ternary skutterudite Ge3Ir2Se3 (space group R-3) / r²SCAN+rVV10 / low-frequency dielectric constant 18.9
monoclinic Ag6Si2O7 (space group #13) / G₀W₀@r²SCAN / G0W0 Fermi surface complexity factor for electrons 1.1 / G₀W₀ conduction-band effective mass in the light-mass direction 0.38 m0 / G₀W₀ conduction-band effective mass in the heavy-mass direction 0.88 m0 / assured electron Fermi-surface complexity factor Nv*K* at the G₀W₀ level 1.1 / assured electron DOS mass mde from one-shot GW 0.54 m0
orthorhombic CuCdAlS3 (space group #21) / TASK / calculated offset of the lowest direct gap above the band gap from the TASK meta-GGA 0.00 eV
hexagonal Mo2Ga2C (space group #194) / r2SCAN / heat of formation -0.15 eV/atom
tetragonal Cu2AlBS4 (space group #82) / HSE06 / calculated min. direct gap 2.98 eV
orthorhombic K2NaGaAs2 (space group #72) / r²SCANh / low-frequency dielectric constant 11.5
RaY2F8 (space group C2/m) / r2SCAN / total magnetic moment per atom 0.00 μB/atom
tetragonal Cu2S / strained cells' levels (r²SCAN, without spin-orbit coupling) / deformation potential E_def of the valence band 2.6 eV
Be2SnSiSb4 (space group I-4), temperature: 300, mass of: Sb, mass: 74.9 / Boltzmann equation in r²SCAN, with Sb's mass set to 74.9 / coherence fraction κC/(κP + κC) at 300 K from r2SCAN BTE calculations with one element's mass modified 0.16 % / four-phonon contribution to the total scattering rate of heat-carrying phonons at 300 K with one element's mass modified (BTE, r2SCAN) 7.8 % / phonon mean free path at 50% cumulative lattice thermal conductivity at 300 K (BTE, r2SCAN, one element's mass changed) 310.3 nm / r2SCAN phonon thermal conductivity in the a direction at 300 K from Boltzmann transport theory with one element's mass artificially altered 27.80 W/(m·K) / phonon thermal conductivity along the b axis at T = 300 K from r²SCAN Boltzmann transport calculations with the mass of one atomic species modified 27.80 W/(m·K) / c-axis lattice thermal conductivity at 300 K from the Boltzmann transport equation in r2SCAN with the atomic mass of one element altered 20.54 W/(m·K)
Ba3Au4Sn4 (space group Immm), (114) surface / r2SCAN / surface formation energy 0.56 J/m²
InTe (space group Fm-3m) / r²SCAN+rVV10 / density 6.79 g/cm^3 / energy above the lowest-energy combination of other phases 48 meV/atom / E_coh per atom 2.97 eV/atom / DOS at EF 0.45 per eV per atom [measured: InTe (tetragonal, I4/mcm): density = 6.29 g/cm³]
BaY2O4 (space group Pnma) / PBE0, of the electrons alone, at long wavelengths / birefringence Δn 0.026 / optical refractive index 1.948